DFT results

Calculations on InBSb2 (P-4m2) (uniaxially strained by +2% along [100], zero transverse strain) with vdW-DF-cx yield an electronic density of states near the Fermi level (within about 0.2 eV) of 0.115 states/eV per atom, a strain-induced change in total energy of 2.845 meV/atom and a uniaxial normal stress (compression negative) of 1.688 GPa.
Calculations on BaCs2H4 (I4/mmm) with PET-MAD-S 1.6+D3(BJ) (machine-learned potential) yield a modulus of rigidity (Hill average) of 8.50 GPa, a VRH Young's modulus of 20.94 GPa, an elastic constant C11 of 34.22 GPa, an elastic constant C12 of 1.24 GPa, an elastic constant C13 of 4.55 GPa and an elastic constant C33 of 27.89 GPa.
With HSE06, we obtain for IrW3 (Pm-3n) (keeping the Cr3Ir lattice) an electronic density of states near the Fermi level (within about 0.2 eV) of 0.593 states/eV per atom.
Calculations on AlGaO3 (Cmc21) with r²SCAN+D3(BJ) yield a volume per atom of 9.8 A^3/atom.
Calculations on Na2S (sodium sulphide) (Pnma) with HSE06 yield a theoretical Eg of 3.21 eV.
With LDA, we obtain for PbHgTeSe (Pmm2) a theoretical Eg of 0.00 eV.
With PET-OMat-S (machine-learned potential), we obtain for Cu2ZnSnSeTe3 (Cm) a modulus of rigidity (Hill average) of 20.58 GPa, a VRH Young's modulus of 54.01 GPa, a Poisson's ratio (Hill) of 0.312, a vL (polycrystal) of 3.626 km/s, a polycrystalline shear wave velocity of 1.895 km/s and a Debye characteristic temperature from elastic data of 207.9 K.
Calculations on Lu2BiAsO8 (C2) (+1.2% biaxial strain in the (001) plane) with PBEsol (remark: doubtful: the cells may differ in a second way, such as a distortion that only some of them made, so their differences needn't come from the stated change) yield a strain-induced change in total energy of 0.975 meV/atom and a mean in-plane stress (negative in compression) of 1.183 GPa.